Compound  Space group  System  Functional  Remark  Result
Ta  Im3̄m  random distribution of Ag on the Ta sublattice, N_defects/N_sites = 6.0/100, static ions, directional average  LDA + Kubo-Greenwood on PBEsol geometries  -  electrical resistivity in the T → 0 limit 27.4 micro-ohm cm; specific residual resistivity of the defects ρ0/c 4.6 μΩ cm per % of sites
β-Si₃N₄(0001) functionalized with NH₂ at 6.0/nm² and NH at 6.0/nm²  -  band of the symmetric N-H stretch of NH2 bonded to Si (one mode per cell) at the reacting site before the step N-HfCl3* + N2H4 → N-HfCl2(NHNH2)* + HCl (earlier: HfCl4 binds at N-H and loses Cl as HCl), supercell cross-section 1.5 nm²  DFT (PBEsol)  not checked against measurements  infrared band strength per cell for out-of-plane polarisation 4.4 km/mol
monoclinic ZrO2  P21/c  Ta on Zr's site next to a vacancy of O, charge 0, spin 1/2, on the O site with 4 Zr at a mean 2.21 Å, about C1 symmetry, nucleus: Zr with 6 O at 2.04 to 2.31 Å, 3.32 Å from the atom with the most spin  hybrid DFT (HSE06)  hardly checked against measurements for such a metal; the isotropic part is numerically unsure by about 3 MHz; the isotropic part lacks core polarization  isotropic ⁹¹Zr HFCC 8.57 MHz
reaction Ni(CH2CHCH2)(Cp)* → Ni(CH2CCH2)(Cp)* + H* on Si-terminated NiSi2(111) precovered with 5.2 I per nm²  -  cell cross-section 1.15 nm^2  optB88-vdW//rev-vdW-DF2  the same calculation in rev-vdW-DF2 missed its lab check on clean surfaces' barriers  Ea from the adsorbed reactant 1.12 eV
reaction HCOOH* → HCO* + OH* on Rh(111) precovered with 1.3 hfac per nm²  -  1.57 nm² cell, hfac: hexafluoroacetylacetonate  r²SCAN+rVV10//rev-vdW-DF2  the same calculation in rev-vdW-DF2 missed its lab check on clean surfaces' barriers; the barrier may be too high, as the path starts above the reactants' lowest state; any barrier to entering the layer is left out; the slab's lower magnetic state isn't used  ETS − E(gas-phase reactant) -0.58 eV
dangling bond on an As atom bonded to two Ga atoms and one In atom close to the In₀.₅Ga₀.₅As(110)/Al₂O₃ interface  -  1.0 Å into the In0.5Ga0.5As from interface 1, the upper (110) face of In0.5Ga0.5As against Al2O3, total charge 0, reaction: As• + NH3 → As-NH2 + H  DFT (r2SCAN)  one path at one site in one model; the released atom ends up bonded, not free; an end point may not be fully relaxed; more than one step, with one saddle converged; not checked against measurements  barrier height for the reverse reaction 0.85 eV
monoclinic (P21/c) Hf0.5Zr0.5O2 with Sn on 6.25% of the cation sites  -  clamped to the polar phase's (111) plane at -2% biaxial strain, in its own lowest orientation, one quasi-random Hf15Zr15Sn2O64 cell  DFT-LDA  not checked against measurements; the monoclinic phase is strongly distorted  ΔE vs. polar Pca21 film 10.6 meV per formula unit
O vacancy next to 2 substitutional N on 2 neighboring O sites, near the interface of amorphous Al₂O₃ on amorphous In₃GaZn₂O₈  -  a-In₃GaZn₂O₈ side of interface 1, d = 0.4 Å  TASK  one site in one model; a metastable level in HSE06; the glass itself may hold the carrier; involves a charge at which two N have bonded as N2 or its anion; includes a wider rearrangement of the stack; an unsure charge correction; the same calculation in HSE06 missed its lab check  Et − Ev (+5/+4), a-In₃GaZn₂O₈ 1.13 eV
ZrN  Fm3̄m  He at a vacancy trap on the Zr sublattice  PBEsol on rescaled r²SCAN geometries  not checked against measurements  log10 of the vacancy concentration per host atom required to trap 50% of the He at 100 °C -46.0; log10 of the vacancy concentration per host atom required to trap 50% of the He at 400 °C -25.7; log10 of the vacancy concentration per host atom required to trap 50% of the He at 800 °C -16.3
clean α-Al₂O₃(0001)  -  N atom (bonded to H, and to O and Al of the surface; donating an H bond to O) of intact adsorbed NH, adsorbed at an areal density of 0.73/nm²  r²SCAN ΔSCF on r²SCAN+rVV10 geometries  not checked against measurements  initial-state contribution to the N 1s core-level shift relative to N bonded to 3 H in gas-phase NH₃ 0.80 eV
wurtzite AlN  P6₃mc  Zr–vacancy complex (Zr_Al–V_Al), charge 0, spin 1, about Cs symmetry, nucleus: Al with 4 N at 1.87 to 1.89 Å, 1.87 Å from the atom with the most spin, mean of 2 alike, the higher in isotropic coupling's size of 2 such  r²SCAN on HSE06 geometries  the isotropic part lacks core polarization  ²⁷Al isotropic hyperfine coupling constant -15.3 MHz; ²⁷Al anisotropic hyperfine constant b (A∥ = a + 2b) 0.44 MHz
α-AlF3(01-12) at its sixfold site  -  reaction AlI* + 2 F* → Al vacancy + AlF2I(g) at a top Al atom (originally bonded to 6 F), 1.92 nm² cell  r²SCAN+rVV10  not checked against measurements  energy to desorb the etch product 5.57 eV
the aqueous cleavage of the Si-O bond of SiF3-OSiH3 (a cluster model of SiO2) by OH⁻  -  6 further explicit waters, etchant at 1 mol/L, associative path  ωB97M-V/SMD//B3LYP-D4  this method missed its lab check  relative free energy ΔG of the Si–O bond-breaking transition state TS5 at 25 °C (separated reactants taken as zero) -38.7 kJ/mol; relative Gibbs energy of the post-reaction complex (25 °C, separated reactants as zero) -67.8 kJ/mol
gas-phase insertion MoH2(EtCp)2 + SiF2 → MoH(SiHF2)(EtCp)2  -  -  transition-state theory with Eckart tunneling on ωB97M-V//ωB97X-D3(BJ)  this method missed its lab check on rates; part of the path wasn't followed, so the barrier may be higher; may be far slower at low pressure  log10(k∞/k_coll) at 100 °C -10.8; log10(k∞/k_coll) at 200 °C -9.7; log10(k∞/k_coll) at 300 °C -9.0; log10(k∞/k_coll) at 400 °C -8.5
bixbyite In₂O₃  Ia3̄  P-on-O substitution, charge +2, spin 1/2, about C1 symmetry, nucleus: In with 5 O at 2.09 to 2.22 Å and 1 P at 2.64 Å, 2.64 Å from the atom with the most spin  PBEsol on HSE06 geometries  this charge is never the stable one  indium-115 quadrupole coupling constant eQV_zz/h 126 MHz; spin density integrated over the atom's Voronoi cell 0.026 electrons
reaction Al(EtCp)Cl* → AlCl* + (EtCp)* on Al/Ru-terminated RuAl(110)  -  -  harmonic transition-state theory on rev-vdW-DF2  this method missed its lab check on barriers  log10 of the reverse rate constant in s⁻¹ at 300 °C, per site at unit coverages 9.2